Computed values

We ran DFT (r2SCAN) on a Zn atom (bonded to 5 O; 2.70 Å from the defect) at interstitial H (charge +1; as a hydroxyl; nearest metals Ga at 2.4 Å, Zn at 2.5 Å, Zn at 2.7 Å, Zn at 2.8 Å and Ga at 2.9 Å) in a-InGaZnO4 (remark: such values missed their lab check; a learned potential made the glass; includes a lasting rearrangement of the glass) and found that its electric quadrupole interaction constant C_Q(⁶⁷Zn) is -17.7 MHz and its EFG asymmetry parameter η is 0.64.